According to EAM (force field), Ti2TaCu6 (P6/mmm) has a GH of 46.73 GPa, a Young's modulus (Voigt–Reuss–Hill average) of 124.1 GPa, a C11 of 203.1 GPa, a C12 of 88.13 GPa, a C13 of 65.19 GPa and a C33 of 237.3 GPa.

At the MACE-MPA-0 (machine-learned potential) level, ordered VRhGa0.5Al0.5 (P-6m2) shows a GH of 34.09 GPa, a Young's modulus (Voigt–Reuss–Hill average) of 95.92 GPa, a C11 of 268.6 GPa, a C12 of 166.8 GPa, a C13 of 88.98 GPa and a C33 of 316.2 GPa.

According to PET-MAD-S 1.6+D3(BJ) (machine-learned potential), HfZr2S3Se3 (R3) has a GH of 23.22 GPa, a Young's modulus (Voigt–Reuss–Hill average) of 57.27 GPa, a C11 of 127.7 GPa, a C12 of 25.60 GPa, a C13 of 10.20 GPa and a C33 of 36.22 GPa.

At the PBEsol level, BaMgAg2As2O8 (P-3) shows a GH of 35.73 GPa, a Young's modulus (Voigt–Reuss–Hill average) of 94.47 GPa, a C11 of 162.2 GPa, a C12 of 89.03 GPa and a C13 of 51.68 GPa.

According to EAM (force field), Fe4Pt3Ag2 (C2/m) has a GH of 56.92 GPa, a Young's modulus (Voigt–Reuss–Hill average) of 155.3 GPa, a Poisson's ratio from the Hill-averaged bulk and shear moduli of 0.364, a polycrystalline longitudinal elastic wave velocity vl of 4.367 km s⁻¹, a polycrystalline shear wave velocity of 2.018 km s⁻¹ and a Debye characteristic temperature from elastic data of 284.1 K.

According to MACE-MPA-0 (machine-learned potential), Fe2PtCoNi4 (P4/mmm) has a GH of 104.4 GPa, a Young's modulus (Voigt–Reuss–Hill average) of 269.7 GPa, a C11 of 302.4 GPa, a C12 of 178.3 GPa, a C13 of 161.3 GPa and a C33 of 340.1 GPa.

At the rVV10 level, C2H5F6N2Bi (P2_1/c) shows a GH of 6.61 GPa, a Young's modulus (Voigt–Reuss–Hill average) of 17.02 GPa and a Poisson's ratio from the Hill-averaged bulk and shear moduli of 0.286.

At the SevenNet-0 (machine-learned potential) level, Na2AgCl (Cmcm) shows a GH of 9.79 GPa, a Young's modulus (Voigt–Reuss–Hill average) of 24.69 GPa, a Poisson's ratio from the Hill-averaged bulk and shear moduli of 0.260, a polycrystalline longitudinal elastic wave velocity vl of 3.174 km s⁻¹, a polycrystalline shear wave velocity of 1.807 km s⁻¹ and a Debye characteristic temperature from elastic data of 201.3 K.

According to PET-OMAD-S (machine-learned potential), Cd7STe6 (R3m) has a GH of 13.95 GPa, a Young's modulus (Voigt–Reuss–Hill average) of 37.61 GPa, a C11 of 63.14 GPa, a C12 of 30.72 GPa, a C13 of 28.71 GPa and a C33 of 69.60 GPa.

At the Stillinger-Weber (force field) level, ordered ZnSe0.125S0.375Te0.5 (C2) shows a GH of 33.99 GPa, a Young's modulus (Voigt–Reuss–Hill average) of 90.21 GPa, a Poisson's ratio from the Hill-averaged bulk and shear moduli of 0.327, a polycrystalline longitudinal elastic wave velocity vl of 5.083 km s⁻¹, a polycrystalline shear wave velocity of 2.577 km s⁻¹ and a Debye characteristic temperature from elastic data of 296.1 K.

At the SevenNet-0 (machine-learned potential) level, CdIn3Ir4Rh4Al4 (P-43m) shows a GH of 20.86 GPa, a Young's modulus (Voigt–Reuss–Hill average) of 60.28 GPa, a C11 of 212.4 GPa, a C12 of 167.8 GPa, a C44 of 19.96 GPa and a Poisson's ratio from the Hill-averaged bulk and shear moduli of 0.445.

According to EAM (force field), Fe8Co (I4/mmm) has a GH of 77.82 GPa, a Young's modulus (Voigt–Reuss–Hill average) of 203.1 GPa, a C11 of 227.8 GPa, a C12 of 146.7 GPa, a C13 of 145.8 GPa and a C33 of 226.9 GPa.

According to PET-MAD-S 1.6 (machine-learned potential), Al3MoC4 (R-3m) (on the lattice of Ti3MoC4) has a GH of 43.75 GPa, a Young's modulus (Voigt–Reuss–Hill average) of 120.7 GPa, a C11 of 221.4 GPa, a C12 of 113.5 GPa, a C13 of 154.2 GPa and a C33 of 227.9 GPa.

According to rVV10, SbAsTe3 (C2/m) has a GH of 20.72 GPa, a Young's modulus (Voigt–Reuss–Hill average) of 52.07 GPa and a Poisson's ratio from the Hill-averaged bulk and shear moduli of 0.256.

According to optB88-vdW, NiPbCl6 (R-3) has a GH of 11.65 GPa, a Young's modulus (Voigt–Reuss–Hill average) of 31.40 GPa, a C11 of 51.76 GPa, a C12 of 24.81 GPa and a C13 of 25.79 GPa.

According to PET-OMat-S (machine-learned potential), Al5N2P2Bi (I-4m2) has a GH of 20.86 GPa, a Young's modulus (Voigt–Reuss–Hill average) of 57.87 GPa, a C11 of 148.5 GPa, a C12 of 63.66 GPa, a C13 of 60.58 GPa and a C33 of 109.9 GPa.

According to SevenNet-l3i5 (machine-learned potential), Co6NiTi2Si2 (P3m1) has a GH of 46.80 GPa, a Young's modulus (Voigt–Reuss–Hill average) of 128.6 GPa, a C11 of 259.4 GPa, a C12 of 174.2 GPa, a C13 of 101.2 GPa and a C33 of 264.2 GPa.

At the PBEsol level, aluminum telluride (Imm2) (on the lattice of Ga2Te3) shows a GH of 18.30 GPa, a Young's modulus (Voigt–Reuss–Hill average) of 45.83 GPa, a Poisson's ratio from the Hill-averaged bulk and shear moduli of 0.252, a polycrystalline longitudinal elastic wave velocity vl of 3.414 km s⁻¹ and a polycrystalline shear wave velocity of 1.965 km s⁻¹.

According to LDA, RbCdCl2Br (P4/mmm) has a GH of 15.64 GPa, a Young's modulus (Voigt–Reuss–Hill average) of 41.58 GPa, a C11 of 76.91 GPa, a C12 of 25.36 GPa and a C13 of 21.94 GPa.

According to PBEsol, Fe7Pd (I4/mmm) has a GH of 80.64 GPa, a Young's modulus (Voigt–Reuss–Hill average) of 210.0 GPa, a C11 of 291.9 GPa, a C12 of 84.41 GPa, a C13 of 146.5 GPa and a C33 of 253.4 GPa.

At the SevenNet-0 (machine-learned potential) level, LaPtSbO6 (P-31c) shows a GH of 41.72 GPa, a Young's modulus (Voigt–Reuss–Hill average) of 112.3 GPa, a highest Γ-point phonon frequency of the simulation cell of 623.4 cm⁻¹, a total energy with respect to the P312-ordered phase of -0.616 meV per atom, a Poisson's ratio from the Hill-averaged bulk and shear moduli of 0.346 and a polycrystalline longitudinal elastic wave velocity vl of 4.991 km s⁻¹.

At the MACE-MPA-0 (machine-learned potential) level, ordered Sr0.2Ba0.8O (C2/m) shows a GH of 36.68 GPa, a Young's modulus (Voigt–Reuss–Hill average) of 92.39 GPa, a Poisson's ratio from the Hill-averaged bulk and shear moduli of 0.260, a polycrystalline longitudinal elastic wave velocity vl of 4.464 km s⁻¹, a polycrystalline shear wave velocity of 2.544 km s⁻¹ and a Debye characteristic temperature from elastic data of 305.1 K.

At the GAM level, LaYCu2O4 (P-3m1) shows a GH of 30.91 GPa, a Young's modulus (Voigt–Reuss–Hill average) of 83.96 GPa, a C11 of 150.6 GPa, a C12 of 58.64 GPa and a C13 of 67.22 GPa.

At the PET-OMat-S (machine-learned potential) level, TiRuRhAl (F-43m) shows a GH of 108.8 GPa, a Young's modulus (Voigt–Reuss–Hill average) of 276.6 GPa, a C11 of 356.9 GPa, a C12 of 123.9 GPa, a C44 of 103.9 GPa and a Poisson's ratio from the Hill-averaged bulk and shear moduli of 0.271.